Simulation summary

r2SCAN run on W2Ca6N6O in R-3, pressurized to 6 GPa finished: calculated band gap = 1.52 eV
r2SCAN0 run on Ba2Zn2Se3S in P1 finished: calculated band gap = 3.73 eV
PBEsol+D3(BJ) run on C6H12N2Te4 in P-1 finished: calculated band gap = 0.53 eV
HISS run on MoCu in Pm-3m finished: calculated band gap = 0.00 eV
PBEsol+SOC run on Hf4B2GeZn in P-6m2, cell parameters taken from Hf4C2GeZn finished: calculated band gap = 0.00 eV
HSE06 run on Pd4PtFeMn4 in P4mm (remark: not the ground state) finished: calculated band gap = 0.00 eV
LDA run on CuPS2 in R3m, cell parameters taken from CuAsS2 finished: calculated band gap = 0.19 eV
HSE06 run on IrHf in Pm-3m, cell parameters taken from TiIr finished: calculated band gap = 0.00 eV
HISS run on Au2GaPb2 in Cmc21 finished: calculated band gap = 0.00 eV
HSEsol run on Mg2Si in Fm-3m finished: calculated band gap = 0.51 eV [experiment: band gap 0.78 eV (antifluorite)]
DSH run on SrB2S4 in R-3, +3% biaxial strain in the (0001) plane, other dimensions held finished: calculated band gap = 4.98 eV
SCAN run on ordered Cd0.75Hg0.25Se in R3m finished: calculated band gap = 0.23 eV
HSE06 run on HgLi2SiS3Se in Cm, Cm-ordered, unlike-pair fraction 67% finished: calculated band gap = 2.63 eV
HSE06 run on Co2AlCu in P4mm finished: calculated band gap = 0.00 eV
HSE12s run on In3Ru7 in C2/m finished: calculated band gap = 0.00 eV
PBEsol run on pyrite-type silica finished: calculated band gap = 4.35 eV [experiment: SiO2 (phase not stated): band gap 9.0 eV (indirect)]